Calculated properties

Ru self-diffusion in bulk hcp Ru
functional: RPBE
remark: the same calculation in r2SCAN missed its lab check
migration barrier of the Ru vacancy: 2.19 eV
migration barrier of the Ru self-interstitial: 0.00 eV